Formula  Symmetry  Method  Remark  Calculated band-gap energy [eV]
Ca2Pd  Pnma  DFT-PBEsol  -  0.0
SrHgPb  P6$_3$/mmc, No. 194  DFT-r2SCAN  -  0.0
Li$_2$BiCuI$_6$  R3, No. 146  DFT-HSE06  -  3.1
YSeCl  Pnma, No. 62  DFT-HSE06  -  3.9
benitoite-type BaZrSi$_3$O$_9$  -  r2SCAN+rVV10  -  5.3
Tb$_2$Ir$_3$In  R-3m, No. 166  DFT-r2SCAN  4f levels left out  0.0
BaLa$_2$MgO$_5$  Immm, No. 71  DFT-HSE06  -  4.0
Cs$_3$PdF$_5$  Pnma, No. 62  DFT-HSE06  -  4.2
ReTc$_5$Sn$_2$As$_{12}$  Cmc2$_1$, No. 36  DFT-HSE06  -  1.1
In$_2$Zr(BO$_3$)$_2$  R-3, No. 148  DFT-HSE06  -  2.8
Na$_2$CoAlO$_4$  P2/m, No. 10  DFT-HSE06  -  4.3
Sr$_2$CaC$_3$S  P2$_1$, No. 4  BEEF-vdW  -  1.2
RbFeSe$_2$  C2/c, No. 15  DFT-HSE06  -  2.1
Ba3O2(O2)  I4/mmm  DFT-HSE06  -  2.7
BaSn$_2$O$_3$  R-3m, No. 166  DFT-HSE06  -  1.2
Na$_3$(SeO$_4$)F  P-43m, No. 215  DFT-HSE06  -  6.2